Simulation summary

GGA-PBEsol gives NiBi2 (P31m, trigonal) a volume of 23.3 Å³ per atom.